Computed values

amorphous indium-zinc oxide (5:1 In:Zn), In atom (bonded to 5 O at 2.07 to 2.22 Å) (the lower in coupling of 2 such), sample 7, generated by quenching, no defect introduced | LAK on r2SCAN geometries (remark: such values missed their lab check, which had only other elements; a learned potential made the glass) | ¹¹⁵In quadrupole coupling C_Q (eQV_zz/h): 298 MHz